PBE0-D3(BJ)/SMD//B3LYP-D4 predicts that the SiF3-N(SiH3)2 + H2O reaction in aqueous solution (Si–N cleavage, silicon nitride cluster model) (in neat water with 3 additional explicit waters, associative route) (remark: this method missed its lab check; the change with temperature is unreliable; ωB97M-V's Si-N barriers are far below those from measured etch rates) has a log10 of the Eyring rate constant per bond (s⁻¹) in pure water at 80 °C of 6.5 and a log10 of the Eyring rate constant per bond (s⁻¹) in pure water at 160 °C of 6.5.

LC-ωPBE-D3(BJ)/SMD//B3LYP-D4 predicts that the oxidation of the Ge–H bond in the Ge cluster model Ge(GeH3)(OH)2-H by H2O2 in aqueous solution (one-step oxidation, [etchant] = 1 M, 3 extra explicit H2O) (remark: this method missed its lab check; the change with temperature is unreliable; B3LYP-D4 and ωB97M-V disagree, so the saddle may be misplaced; ωB97M-V's barriers for Ge and SiGe are far above those from measured etch rates) has a log10(k_Eyring/s⁻¹) per bond at 80 °C with 1 mol/L etchant of -16.5.

ωB97M-V/C-PCM//B3LYP-D4 gives the attack by the O atom of aqueous NH2OH on ZrO2 (modeled by the Zr(OH)3-OZr(OH)3 cluster) with rupture of the Zr–O bond (with 3 extra water molecules treated explicitly, 1 mol L⁻¹ etchant, direct pathway involving no adduct) (remark: this method missed its lab check; the change with temperature is unreliable; the metal has fewer neighbors than in many solids, so may react far more easily than its film; the metal may hold too few waters; ωB97M-V's barriers on metals are below measured ones; forms with a further bridge, which can be much lower, were left out) a log10(k_Eyring/s⁻¹) per bond at 80 °C with 1 mol/L etchant of 2.7.

LC-ωPBE-D3(BJ)/SMD//B3LYP-D4 predicts that the Si–N bond-breaking reaction between HF and Si(OH)2-NH in the Si3N4 model ring Si(OH)2NH(SiH2NH) under aqueous conditions (with 3 extra water molecules treated explicitly, 1 mol L⁻¹ etchant, direct pathway involving no adduct) (remark: this method missed its lab check; the change with temperature is unreliable; ωB97M-V's Si-N barriers are far below those from measured etch rates) has a log10(k_Eyring/s⁻¹) per bond at 80 °C with 1 mol/L etchant of 4.5.